Simulation summary

r²SCAN predicts that the (10-11) surface plane of Ba3 Fe1 N3 (P63/m) (terminated by Ba over Ba and N) has a surface energy γ of 0.6 J m-2.